First-principles data

Q: What does r2SCAN+rVV10 give for the etch step (*N)2SiF2 + HF(g) + NH3(g) → (*N)SiF3 + *NH + NH3(g) (HF breaking the Si-N back bond, with NH3 as the proton's relay; once the site has reacted with 1 HF) on Si₃N₄ (amorphous, surface F: 4.3 nm⁻², surface NH: 4.3 nm⁻²) (Si site with initial bond lengths Si-F 1.58, 1.58 Å and Si-N 1.72, 1.74 Å, breaking the 1.72 Å bond, 1.16 nm² cell) (remark: its edge-sharing tetrahedra may be unusually reactive; one patch of a glass that a learned potential made; one site of one small amorphous model; the surface is metastable, as it has a lower form)?
A: The ZPE correction to the reaction energy (separated reactants → separated products) is 0.12 eV.

Q: What does PBE0-D3(BJ) give for the gas-phase reaction Te(NEtMe)2 + NH3 → Te(NH2)(NEtMe) + HNEtMe?
A: The magnitude of the imaginary frequency at the transition state is 810 cm^-1, the transition-state N-H bond length (bond being broken) is 1.422 Å, the transition-state Te-N bond length (bond being broken) is 2.202 Å, the d(N-H) of the forming bond in the transition state is 1.170 Å and the d(Te-N) of the forming bond in the transition state is 2.386 Å.

Q: What does r2SCAN ΔSCF on r2SCAN+rVV10 geometries give for an O atom (in Cl2HfO; bonded to Hf; accepting an H bond from O) of the adsorbed product of the step O-HfCl3* + O → O-HfOCl2* + Cl (earlier: HfCl4 binds at O-H and loses Cl as HCl) on (101) surface of α-cristobalite SiO₂ with a single-silanol density of 4.9 nm⁻² (areal coverage of 0.61 per square nanometer) (remark: its lab check passed, but had no case like this; the product may have lower forms; about the mean of a spin-split line)?
A: The O 1s XPS shift due to initial-state effects, measured from the substrate's own peak is 0.67 eV.

Q: What does r2SCAN on HSE06 geometries give for a native O interstitial (Oᵢ) in cubic yttrium oxide (charge -1, spin 1/2, about C1 symmetry, nucleus: Y with 7 O at 2.29 to 2.40 Å, 2.36 Å from the atom with the most spin) (remark: this charge is never the stable one)?
A: The ∫(ρ↑ − ρ↓) dV over the atom's Voronoi cell is -0.004 electrons.